reaction Sc(acac)3* + H* → Sc(acac)2* + Hacac* on Al/Sc-terminated Al3Sc(111) precovered with 6.9 H per nm², 2.03 nm² cell, Hacac: acetylacetone (enol), acac: acetylacetonate / rev-vdW-DF2 (remark: the saddle has no imaginary mode on a rigid slab; the layer rearranges into a higher form than its reference, and a lower one may exist; the search may have missed a lower arrangement of the layer; the barrier may be too low, as DFT didn't follow the whole path; DFT didn't follow the whole path) / Sc-O distance in the transition state (breaking bond): 2.70 Å / O-H distance in the transition state (forming bond): 0.99 Å / net Bader charge on the adsorbate in the transition state: -3.17 e / zero-point correction to the forward barrier: 0.09 eV